Calculated properties

According to PBEsol on rescaled r2SCAN geometries, a single H atom inserted into amorphous W2C (single-cell result, most stable binding site, local environment W 2.04, 2.05, 2.12, 2.12, 2.18 Å, without zero-point energy) (remark: not checked against measurements; a learned potential made the glass) has a solution energy at the most stable site (per atom, from H2 gas) of -0.21 eV. At the r2SCAN on HSE06 geometries level, a pair made of aluminum substituting for lanthanum and a native oxygen interstitial (Al_La–O_i) in hexagonal lanthanum(III) oxide in P-3m1 (charge +1, spin 1/2, about C1 symmetry, nucleus: La with 7 O at 2.34 to 2.72 Å, 4.79 Å from the atom with the most spin) (remark: the isotropic part lacks core polarization) shows an isotropic ¹³⁹La hyperfine coupling a of 23.5 MHz and an axial ¹³⁹La hyperfine coupling b (A∥ = a + 2b) of 5.07 MHz. According to ωB97M-V//ωB97X-D3(BJ), the gas-phase dissociation SbH2(NHtBu)⁺ → SbH2 + NHtBu⁺ (rearranged) (remark: not checked against measurements; the ion is at best metastable) has a dissociation energy at 0 K of -0.58 eV. At the HSE level, a pair made of hafnium substituting for aluminum and nitrogen substituting for oxygen (Hf_Al–N_O) in theta-aluminium oxide (lowest-energy configuration for each charge state) (remark: not checked against measurements) shows a relaxation volume (charge -2, Fermi level at the valence band top) of 16.5 Å³, a relaxation volume (charge -2, Fermi level at the conduction band bottom) of 1.9 Å³, a slope of the formation energy with tensile biaxial strain in the (001) plane (charge -2, Fermi level at the valence band top) of -356 meV/% and a slope of the formation energy with tensile strain under uniaxial stress along [100] (charge -2, Fermi level at the valence band top) of -130 meV/%. According to B3LYP-D4/C-PCM, the intermediate in the aqueous cleavage of the Si-C bond of SiF3-CH2Si(OH)3 (a cluster model of SiC or SiCO) by water (3 further explicit waters, in pure water, associative path; at this point: adduct) has a Si-C distance (bond to the leaving group) of 1.862 Å, a Si-O distance (new bond) of 1.752 Å and an angle between the new bond and the bond to the leaving group of 120 degrees. According to HSE, Mn on B's site in BN in F-43m (charge +1, spin 1/2, about D2d symmetry, nucleus: B with 4 N at 1.56 to 1.57 Å, 3.62 Å from the atom with the most spin, mean of 4 alike) (remark: in a test radical the isotropic part was over 25% off the all-electron value) has a principal ¹¹B hyperfine value (smallest in size) of -0.42 MHz, a principal ¹¹B hyperfine value (middle in size) of -0.46 MHz, a principal ¹¹B hyperfine value (largest in size) of 1.31 MHz and a core-polarization part of the isotropic ¹¹B hyperfine coupling of -0.01 MHz. At the RPBE level, the iodine interstitial (I_i) in nickel in Fm-3m (FM, other low-energy site, I-for-Ni kick-out, I bonded to 12 Ni, Ni sublattice locally displaced, 0.36 Å from the nearest undistorted Ni site) shows a Bader charge of I of 0.02 e, a Bader volume of I of 17.5 Å³, a magnetic moment of I of 0.02 μB and a change in total magnetic moment from the perfect crystal of -3.5 μB. According to HSE, a pair made of aluminum substituting for silicon and antisite silicon on the nitrogen sublattice (Al_Si–Si_N) in β-trisilicon tetranitride (charge +1, spin 1/2, on the N site with 3 Si at a mean 1.73 Å, about C1 symmetry, nucleus: N with 3 Si at 1.72 to 1.73 Å, 3.09 Å from the atom with the most spin) (remark: this charge is never the stable one) has a net p spin on the atom (in its PAW sphere) of 0.027 electrons. According to r2SCAN+rVV10, initially bare 4H-SiC(11-20), after adsorbing 0.9 HCl per nm² (1.07 nm² cell) (remark: from a provisional projection) has a mean ICOHP of the intact back bonds to Si before the modification (surface C bonded to 1 H of the added atoms) of -8.53 eV and a mean ICOHP of the intact back bonds to Si after the modification (surface C bonded to 1 H of the added atoms) of -7.25 eV. At the RPBE-D3//r2SCAN+rVV10 level, SiH3(NMe2) adsorbed on Ge(111), with one H on each top Ge atom (molecularly adsorbed at 0.80 per nm²) (remark: not checked against measurements) shows an adsorption energy (negative if bound) of -0.30 eV. At the level of a mean-field microkinetic model on rev-vdW-DF2 (worse than guessing on published processes), thermal ALD of MoSi2 on Mo/Si-terminated tetragonal MoSi2(110) from Mo((CH3)3CN)2(N(CH3)2)2, then SiHCl3, then H2 (doses: 10 Pa for 2 s then 100 Pa for 10 s then 100 Pa for 10 s, with 5 s purges) (remark: this model missed its lab check; growth from the precursor alone may be false; the model has no sink for the precursor's carbon, so any that stays limits growth; some by-products' volatility is assumed; saturation is unsure, as dense layers rebuild the surface; no growth of MoSi2, with solid Si3N4 favoured; that may be false, as this functional puts deposition too far uphill) shows a net Mo growth per cycle (100 °C) of 0.00 atoms/nm², a net Si growth per cycle (100 °C) of 0.00 atoms/nm², a net Mo growth per cycle (200 °C) of 0.00 atoms/nm², a net Si growth per cycle (200 °C) of 0.0079 atoms/nm², a net Mo growth per cycle (300 °C) of 0.015 atoms/nm² and a net Si growth per cycle (300 °C) of 0.030 atoms/nm². According to HSE, Y on Ba's site in rhombohedral BaTiO3 in R3m (remark: a further charge may be stable; this method missed its lab check) has a highest stable charge of 1 e and a lowest stable charge of 0.00 e. According to r2SCAN on HSE06 geometries, N on O's site next to Sn on In's site in bixbyite In2O3 in Ia-3 (charge +1, spin 1/2, on the In site with 6 O at a mean 2.18 Å, about C1 symmetry, nucleus: In with 5 O at 2.09 to 2.24 Å and 1 N at 2.51 Å, 2.51 Å from the atom with the most spin) (remark: the isotropic part lacks core polarization) has an isotropic ¹¹⁵In hyperfine coupling a of -242 MHz and an axial ¹¹⁵In hyperfine coupling b (A∥ = a + 2b) of 11.1 MHz. According to PBEsol + harmonic transition-state theory on rescaled r2SCAN geometries and vibrations, N_i migration in titanium disilicide in Cmcm (fastest diffusion direction [001], 1 bar N2, dilute limit assumed, compound formation neglected) (remark: not checked against measurements; an unconverged hop may be higher) has a log10 of the permeability in atoms/(m s) (100 °C) of -9.8, a log10 of the permeability in atoms/(m s) (400 °C) of 2.5 and a log10 of the permeability in atoms/(m s) (800 °C) of 8.3. At the optB88-vdW//rev-vdW-DF2 level, NH3* dissociating to NH2* + H* on Ru(10-15) at 2.4 Me-amd/nm² (1.69 nm² cell, Me-amd: N,N'-dimethylacetamidinate) (remark: the same calculation in rev-vdW-DF2 missed its lab check on clean surfaces' barriers; any barrier to entering the layer is left out) shows an energy of the transition state relative to the gas-phase reactant of 0.24 eV. According to RPBE on r2SCAN geometries, sodium substituting for silicon (Na_Si) in iridium monosilicide in Pnma (remark: not checked against measurements; may not be converged with the cell's size) has a solution energy (against bulk Na and bulk Si) of 3.61 eV.